DFT results

Calculations on In4Ga3N7 in R3m with PET-OMAD-S (machine-learned potential) yield a lowest zone-center optical phonon frequency (negative if imaginary) of 41.98 cm^-1, a κl,avg (300 K) of 45.62 W m⁻¹ K⁻¹, a basal-plane (⊥ c) lattice thermal conductivity at T = 300 K of 50.73 W m⁻¹ K⁻¹, a c-axis lattice thermal conductivity at 300 K of 35.40 W m⁻¹ K⁻¹ and a mean phonon thermal conductivity κph at 300 K, excluding phonon-isotope scattering of 47.03 W m⁻¹ K⁻¹.
Calculations on AgCd2InO4 in I-42m with DFT-LDA yield a lowest zone-center optical phonon frequency (negative if imaginary) of 32.49 cm^-1.
With PET-MAD-S 1.6 (machine-learned potential), we obtain for RuIn2 in Fddd (under 3 GPa) a lowest zone-center optical phonon frequency (negative if imaginary) of 58.98 cm^-1.
With GGA-PBEsol, we obtain for MnAl in Pm-3m (+1% biaxial strain in the (111) plane) a lowest zone-center optical phonon frequency (negative if imaginary) of 332.4 cm^-1.
Calculations on GeBi2Te4 in R-3m (ε_[0001] = -1%, uniaxial) with GFN1-xTB (tight binding) yield a lowest zone-center optical phonon frequency (negative if imaginary) of -151.1 cm^-1.
With HSEsol, we obtain for YAu2Ge2 in I4/mmm (under 3 GPa) a lowest zone-center optical phonon frequency (negative if imaginary) of 44.53 cm^-1.
Calculations on MgPd5 in Cmmm ((001) plane strained biaxially by +2.4%, remaining dimensions unchanged) with GGA-PBEsol yield a lowest zone-center optical phonon frequency (negative if imaginary) of 112.6 cm^-1.
With GGA-PBEsol, we obtain for Cu3Ti in Fm-3m a lowest zone-center optical phonon frequency (negative if imaginary) of 158.9 cm^-1.
With GGA-PBEsol, we obtain for HfTi2SiO8 in Cmm2 (at 1.5 GPa) a lowest zone-center optical phonon frequency (negative if imaginary) of -147.6 cm^-1.
With HSE, we obtain for RbCdP in P63/mmc (same cell size and shape as KCdP) a lowest zone-center optical phonon frequency (negative if imaginary) of 55.20 cm^-1.
Calculations on FeCuC5N6O in I4mm with HSE yield a lowest zone-center optical phonon frequency (negative if imaginary) of 33.90 cm^-1.
With rVV10, we obtain for C5N4 in R3c a lowest zone-center optical phonon frequency (negative if imaginary) of 51.86 cm^-1.
With r²SCAN, we obtain for InGa3AlSb5 in R3m (biaxial ε∥ = +1%, (0001) plane) a lowest zone-center optical phonon frequency (negative if imaginary) of 31.48 cm^-1.
Calculations on Ta3NbRe2 in P4/mmm with GGA-PBEsol yield a lowest zone-center optical phonon frequency (negative if imaginary) of 87.05 cm^-1.
With PET-OMat-S (machine-learned potential), we obtain for YCuOTe in P4/nmm a lowest zone-center optical phonon frequency (negative if imaginary) of 50.40 cm^-1.
With GGA-PBEsol, we obtain for stannite-type CZGeSe (biaxial ε∥ = +1%, (001) plane) a lowest zone-center optical phonon frequency (negative if imaginary) of 59.53 cm^-1.
Calculations on AgIn3Sb2Te2 in P-4m2 with SevenNet-0 (machine-learned potential) yield a lowest zone-center optical phonon frequency (negative if imaginary) of 30.11 cm^-1.
With r²SCAN, we obtain for KNa2Hg3SbP in R3m a lowest zone-center optical phonon frequency (negative if imaginary) of -48.63 cm^-1.
Calculations on niobium monoarsenide (NbAs) in I41md with PET-MAD-S 1.6 (machine-learned potential) yield a lowest zone-center optical phonon frequency (negative if imaginary) of 147.5 cm^-1.
Calculations on CsRbNa2S2 in P4mm with PBEsol+D4 yield a lowest zone-center optical phonon frequency (negative if imaginary) of 59.94 cm^-1, an average electronic part of the relative permittivity of 3.858, a zero-frequency electronic refractive index (directional average) of 1.964 and an extraordinary minus ordinary refractive index of 0.009.
Calculations on Ti2BN in Cmcm ([100], [010] shear strain component = +2.25%) with PET-OMat-S (machine-learned potential) yield a lowest zone-center optical phonon frequency (negative if imaginary) of 180.7 cm^-1.
With SevenNet-l3i5 (machine-learned potential), we obtain for Li6OTe2 in Fm-3m a lowest zone-center optical phonon frequency (negative if imaginary) of 73.72 cm^-1.
With GGA-PBEsol, we obtain for Rh2AuGe in P4/mmm (same cell size and shape as Rh2CuGe) a lowest zone-center optical phonon frequency (negative if imaginary) of 36.29 cm^-1.
Calculations on Ti4ZnAlN2 in P-6m2 with GGA-PBEsol yield a lowest zone-center optical phonon frequency (negative if imaginary) of 96.72 cm^-1, an ab-plane electron-phonon resistivity at 300 K of 33.41 micro-ohm cm, a c-axis resistivity due to electron-phonon scattering at 300 K of 75.62 micro-ohm cm, a λ of 0.230 and a mean free path of electrons at 300 K of 7.267 nm.
With GGA-PBEsol, we obtain for Ir4NiSi2 in R-3m (+4.5% biaxial strain in the (0001) plane, other dimensions held) a lowest zone-center optical phonon frequency (negative if imaginary) of 81.17 cm^-1.
Calculations on W4MoC5 in Amm2 with PET-OMAD-S (machine-learned potential) yield a lowest zone-center optical phonon frequency (negative if imaginary) of 158.5 cm^-1.
With SOGGA, we obtain for CsHF in C2/m (under 3 GPa) a lowest zone-center optical phonon frequency (negative if imaginary) of 34.18 cm^-1, an average electronic part of the relative permittivity of 2.553 and a zero-frequency electronic refractive index (directional average) of 1.598.
Calculations on HfWGe2Si2 in P4mm with GGA-PBEsol yield a lowest zone-center optical phonon frequency (negative if imaginary) of 120.7 cm^-1, an ab-plane electron-phonon resistivity at 300 K of 17.99 micro-ohm cm, a c-axis resistivity due to electron-phonon scattering at 300 K of 33.45 micro-ohm cm, a λ of 0.450 and a mean free path of electrons at 300 K of 9.538 nm.
With PET-OMat-S (machine-learned potential), we obtain for Rh3Al5 in P4mm a lowest zone-center optical phonon frequency (negative if imaginary) of 57.20 cm^-1.
Calculations on Cd3ZnS3Te in Pm (biaxial ε∥ = +0.5%, (010) plane) with MACE-MPA-0+D3(BJ) (machine-learned potential) yield a lowest zone-center optical phonon frequency (negative if imaginary) of 37.15 cm^-1.
Calculations on alpha-titanium in P63/mmc (ε_[11-20] = +0.5%, uniaxial) with GFN1-xTB (tight binding) yield a lowest zone-center optical phonon frequency (negative if imaginary) of 151.8 cm^-1.
With MACE-MPA-0 (machine-learned potential), we obtain for V2Fe in P-3m1 (under 2.5 GPa) a lowest zone-center optical phonon frequency (negative if imaginary) of 193.0 cm^-1.